First-principles data

crystal & space group & system & method & remark & result \\
\hline
α-cristobalite SiO2(101) surface with 4.9 single silanol groups per nm² & - & Mg atom (bonded to 4 N, and to O of the surface) of intact adsorbed bis(N,N'-diisopropylacetamidinato)magnesium, surface concentration Γ = 0.61 nm⁻² & r2SCAN+rVV10 & at best metastable, as a reacted form is lower & minimum bond distance r_min(Mg–N) 2.09 Å; d_max(Mg–N) 2.32 Å; Mg–O bond length to the surface 2.12 Å; height above the topmost non-hydrogen atom of the adsorbate-free surface 1.8 Å \\
atomic Ni adlayer on Al-terminated NiAl(100) & - & slab area 1.0 × 10⁻¹⁴ cm² per cell & rev-vdW-DF2 & not checked against measurements; lies above a mixture of thinner and denser layers in rev-vdW-DF2 & adlayer formation energy per adsorbate at 14.1/nm², with bulk Ni as the reference state -0.17 eV; adlayer formation energy per adsorbate at 16.1/nm², with bulk Ni as the reference state -0.11 eV \\
bare Ru(0001) & - & band of the C-H stretch of CH bonded to two C and Ru (the lower in wavenumber of 2 such; one mode per cell) at the reacting site after the step Cu(acac)2 → Cu(acac)* + acac*, 1.0 nm² cell & r2SCAN+rVV10 & the product may have lower forms & mean length of the bonds involved in the stretch 1.091 Å; longitudinal interatomic force constant (Cartesian IFC) of the bond 30.3 eV/Å² \\
bare (-111) surface of monoclinic HfO2 & - & band of the symmetric Si-C stretch of CH3 bonded to Si (one mode per cell) at the reacting site after the step SiMe2(NMe2)2 → SiMe2(NMe2)* + NMe2*, computational cell 1.3 nm² in area & DFT-PBEsol & not checked against measurements; the product may have lower forms; rough, from few k-points & IIR per cell (in-plane, x + y) 51 km/mol \\
4H-silicon carbide & - & Ag-for-Si substitution, 4H polytype, charge state -1, S = 1, at the hexagonal Si site, approximately C_3v symmetry & DFT-HSE06 & - & total spin population on the Ag atoms 0.35 electrons; total spin population on the C atoms 1.52 electrons; total spin population on the Si atoms 0.13 electrons \\
non-crystalline In-Zn oxide of metal composition In:Zn = 1:1 & - & Zn atom (neighbours O at 1.89, 2.00, 2.00 and 2.03 Å; nearest metal In at 3.01 Å; 2.49 Å from the defect) at interstitial H (charge +1; as a hydroxyl; nearest metals Zn at 2.5 Å, Zn at 2.5 Å, In at 2.7 Å, In at 3.0 Å and In at 3.0 Å) & LAK on r2SCAN geometries & such values missed their lab check; a learned potential made the glass & zinc-67 quadrupolar coupling C_Q -21.7 MHz; asymmetry parameter η of the electric field gradient tensor 0.34 \\
Ga2O3 in the amorphous state & - & Ga atom (bonded to 5 O; 3.92 Å from the defect) at interstitial H (charge -1; as a hydroxyl; nearest metals Ga at 2.4 Å, Ga at 2.5 Å, Ga at 2.7 Å, Ga at 2.9 Å and Ga at 3.2 Å) & LAK on r2SCAN geometries & such values missed their lab check; a learned potential made the glass; metals trap two of the electrons; includes a lasting rearrangement of the glass & C_Q (e²qQ/h) of ⁷¹Ga 9.8 MHz \\
wurtzite gallium nitride & P6_3mc & pair made of a Li-for-Ga substitution and a Zn-for-Ga substitution, charge -1, spin 1, about Cs symmetry, nucleus: N with 2 Ga at 1.92 Å, 1 Zn at 2.00 Å and 1 Li at 2.19 Å, 3.56 Å from the atom with the most spin & DFT-HSE06 & - & l = 1 component of the spin population in the atom's PAW sphere 0.512 electrons \\
non-crystalline Ga-Zn oxide of metal composition Ga:Zn = 1:5 & - & Zn atom (neighbours O at 1.92, 2.00, 2.14 and 2.41 Å; H at 1.61 Å; nearest metal Zn at 2.92 Å; 1.61 Å from the defect) at interstitial H (charge -1; as H on metal; nearest metals Zn at 1.6 Å, Zn at 1.6 Å, Zn at 2.8 Å, Zn at 2.9 Å and Zn at 3.2 Å) & r2SCAN ΔSCF & not checked against measurements; a learned potential made the glass; usually not the lowest form at this charge; includes a lasting rearrangement of the glass; without the cell's charged background, about 0.2 eV higher per unit of positive charge & Zn 2p XPS binding energy shift vs. the mean over Zn atoms in the defect-free film -0.21 eV \\
NH3* + O* → NH2* + OH* step on the (100) surface of Ir & - & - & harmonic transition-state theory on rev-vdW-DF2 & this method missed its lab check on barriers & log10(k_rev/s⁻¹) at 300 °C, per site at unit coverages 5.9 \\
wurtzite aluminum nitride & P6_3mc & pair made of a B-for-Al substitution and a S-for-N substitution, charge 0, spin 1/2, about Cs symmetry, nucleus: Al with 4 N at 1.87 to 1.93 Å, 3.09 Å from the atom with the most spin, mean of 2 alike & r2SCAN on HSE06 geometries & this charge is never the stable one; the sign means little, as η is near 1 & ²⁷Al CQ 1.61 MHz \\
Si–H oxidation in Si(SiH3)3–H (Si model cluster) by HO2⁻(aq) & - & microsolvated by 2 additional H2O, c(etchant) = 1 mol/L, oxidation in multiple steps & PBE0-D3(BJ)/SMD//B3LYP-D4 & this method missed its lab check; the change with temperature is unreliable & log10 of the pseudo-first-order Eyring rate constant per bond in s⁻¹ at 80 °C and 1 mol/L etchant -0.6 \\